Mg2O3Zn in P-6m2, substitutional Cu impurity at the Mg site (site 2 of 3), doped with 25% copper
functional: GGA-PBE
net magnetic moment of the simulation cell (spin only): 1 Bohr magnetons
max. atomic spin moment ms: 0.594 Bohr magnetons

P-gold(I) bromide, substitutional Cd impurity at the Au site, 6.25% Cd-doped, under +1.2% (001) epitaxial strain
functional: PBE+D3
remark: doubtful
net magnetic moment of the simulation cell (spin only): 0.000 Bohr magnetons
max. atomic spin moment ms: 0.000 Bohr magnetons

Al3As2BP2 in P3m1, neutral Al-on-As antisite (next to 1 Al and 3 B), simulation box of 32 atoms
functional: LDA
remark: doubtful: the moment doesn't fit the electron count, so bands are partly filled on this k-mesh
net magnetic moment of the simulation cell (spin only): 1.556 Bohr magnetons
max. atomic spin moment ms: 0.337 Bohr magnetons

2H-tungsten diselenide, neutral Se-on-W antisite, simulation box of 24 atoms
functional: r2SCANh
remark: doubtful
net magnetic moment of the simulation cell (spin only): 0.500 Bohr magnetons
max. atomic spin moment ms: 0.093 Bohr magnetons

Bi2NiO6Sn in R3, neutral Bi-site vacancy (site 1 of 2), simulation box of 30 atoms
functional: GGA-PBEsol
remark: doubtful
net magnetic moment of the simulation cell (spin only): 3 Bohr magnetons

InAlO3 in R32, N substituting for O (next to 2 Al and 2 In), 1 in 24
functional: PBEsol+D3(BJ)
net magnetic moment of the simulation cell (spin only): 1 Bohr magnetons
max. atomic spin moment ms: 0.666 Bohr magnetons

IMgScSe2 in I-4m2, substitutional Mn impurity at the Sc site, 1 out of 5
functional: GGA-PBEsol
net magnetic moment of the simulation cell (spin only): 4 Bohr magnetons
max. atomic spin moment ms: 3.645 Bohr magnetons

ordered CdS0.4Se0.2Te0.4 in Cm, neutral Li in an interstitial position, simulation box of 30 atoms
functional: r²SCAN
remark: doubtful: the moment doesn't fit the electron count, so bands are partly filled on this k-mesh
net magnetic moment of the simulation cell (spin only): 0.555 Bohr magnetons
max. atomic spin moment ms: 0.029 Bohr magnetons

Cl4MnNa2 in Pbam, neutral Cu in an interstitial position, simulation box of 28 atoms
functional: GGA-PBE
net magnetic moment of the simulation cell (spin only): 19 Bohr magnetons
max. atomic spin moment ms: 4.501 Bohr magnetons

Sc3AlN4 in P-43m, neutral N vacancy, 32-atom cell
functional: revTPSS
remark: doubtful
net magnetic moment of the simulation cell (spin only): 0.398 Bohr magnetons
max. atomic spin moment ms: 0.037 Bohr magnetons

ZnS in R3m, neutral Zn vacancy (site 1 of 4), 32-atom cell
functional: vdW-DF2
remark: doubtful
net magnetic moment of the simulation cell (spin only): 0.296 Bohr magnetons
max. atomic spin moment ms: 0.077 Bohr magnetons

strontium manganite (SrMnO3) in I4/mcm, neutral Mn-site vacancy, simulation box of 40 atoms
functional: GGA-PBEsol
remark: doubtful
net magnetic moment of the simulation cell (spin only): 0.198 Bohr magnetons
max. atomic spin moment ms: 2.375 Bohr magnetons

NaLiTaNbO6 in R3, Ca substituting for Na, 1 in 4
functional: GGA-PBEsol
remark: doubtful
net magnetic moment of the simulation cell (spin only): 0.028 Bohr magnetons
max. atomic spin moment ms: 0.004 Bohr magnetons

MoSTe in P-3m1, neutral S-site vacancy, biaxial ε∥ = -0.8%, (0001) plane in the ordered lattice's basis, cell size 24 atoms
functional: B3LYP
remark: doubtful
net magnetic moment of the simulation cell (spin only): 0.500 Bohr magnetons
max. atomic spin moment ms: 0.146 Bohr magnetons

stishovite (SiO2) in P42/mnm, N substituting for O, under +1% of biaxial strain in the (001) plane, 12.5% N
functional: PBE+D3(BJ)
net magnetic moment of the simulation cell (spin only): 1 Bohr magnetons
max. atomic spin moment ms: 0.917 Bohr magnetons

barium iron niobate (Ba2FeNbO6) in P4/mmm, substitutional F impurity at the O site (next to 2 Fe), doped with 8.33% fluorine
functional: HSE06
remark: not the ground state
net magnetic moment of the simulation cell (spin only): 9.222 Bohr magnetons
max. atomic spin moment ms: 4.037 Bohr magnetons

ordered Ge0.25Si0.75O2 in C2, substitutional Al impurity at the Si site (site 1 of 2), 1 out of 6
functional: r²SCAN
net magnetic moment of the simulation cell (spin only): 1 Bohr magnetons
max. atomic spin moment ms: 0.166 Bohr magnetons

β-lithium phosphate, substitutional Mn impurity at the Li site (site 1 of 2), doped with 16.7% manganese
functional: LDA+U
net magnetic moment of the simulation cell (spin only): 4 Bohr magnetons

wurtzite magnesium telluride, substitutional Ga impurity at the Mg site, 1 out of 18
functional: mBJ
remark: doubtful
net magnetic moment of the simulation cell (spin only): 0.965 Bohr magnetons

ferroelectric LiTaO3 in R3c, Hf substituting for Ta, 1 in 8
functional: GGA-PBE
remark: doubtful
net magnetic moment of the simulation cell (spin only): 0.999 Bohr magnetons
max. atomic spin moment ms: 0.083 Bohr magnetons

cadmium bromide (CdBr2), substitutional Ga impurity at the Cd site in a sheet, 1 out of 12
functional: GGA-PBE
net magnetic moment of the simulation cell (spin only): 1 Bohr magnetons
max. atomic spin moment ms: 0.325 Bohr magnetons

CrLiSSe in R3m, neutral S-site vacancy, simulation box of 28 atoms
functional: WC
net magnetic moment of the simulation cell (spin only): 23 Bohr magnetons
max. atomic spin moment ms: 3.085 Bohr magnetons

zinc antimonite (ZnSb2O4) in P42/mbc, substitutional Sn impurity at the Sb site, 1 out of 8
functional: RPBE
remark: doubtful
net magnetic moment of the simulation cell (spin only): 1 Bohr magnetons

ordered Hg0.8Zn0.2Se in R3m, substitutional Au impurity at the Hg site (site 4 of 4), doped with 8.33% gold
functional: GGA-PBE
remark: doubtful
net magnetic moment of the simulation cell (spin only): 0.085 Bohr magnetons
max. atomic spin moment ms: 0.012 Bohr magnetons

InGa2Al2As5 in Cm, neutral As vacancy (next to 1 Ga and 3 In), 30-atom cell
functional: PBE+D3(BJ)
remark: doubtful
net magnetic moment of the simulation cell (spin only): 0.002 Bohr magnetons
max. atomic spin moment ms: 0.000 Bohr magnetons

potassium tantalate (KTaO3) in Pm-3m, substitutional Pb impurity at the K site, doped with 12.5% lead
functional: r²SCAN
remark: doubtful
net magnetic moment of the simulation cell (spin only): 0.172 Bohr magnetons
max. atomic spin moment ms: 0.021 Bohr magnetons

quartz-type beryllium fluoride in P3121, substitutional Li impurity at the Be site, doped with 16.7% lithium
functional: r²SCAN
net magnetic moment of the simulation cell (spin only): 1 Bohr magnetons
max. atomic spin moment ms: 0.224 Bohr magnetons

ordered HfSn0.5Si0.5O4 in I-4m2, neutral Sn-site vacancy, simulation box of 48 atoms
functional: optB88-vdW
net magnetic moment of the simulation cell (spin only): 4 Bohr magnetons
max. atomic spin moment ms: 0.600 Bohr magnetons

ordered Sc0.5In0.5N in P4/mmm, neutral Sc-site vacancy, simulation box of 32 atoms
functional: r²SCAN
remark: doubtful: the moment doesn't fit the electron count, so bands are partly filled on this k-mesh
net magnetic moment of the simulation cell (spin only): 2.71 Bohr magnetons
max. atomic spin moment ms: 0.289 Bohr magnetons

MnO6Se2 in P21/c, substitutional Sb impurity at the Se site, doped with 25% antimony
functional: LAK
net magnetic moment of the simulation cell (spin only): 5 Bohr magnetons
max. atomic spin moment ms: 2.865 Bohr magnetons

rhombohedral K2O3Sn2, substitutional Ga impurity at the Sn site, 1 out of 8
functional: GGA-PBE
remark: doubtful: the moment doesn't fit the electron count, so bands are partly filled on this k-mesh
net magnetic moment of the simulation cell (spin only): 0.749 Bohr magnetons
max. atomic spin moment ms: 0.166 Bohr magnetons

CoNiSi2V2 in P-4m2, substitutional Ta impurity at the vanadium site, 1 out of 8
functional: r²SCAN
net magnetic moment of the simulation cell (spin only): 3.945 Bohr magnetons
max. atomic spin moment ms: 0.692 Bohr magnetons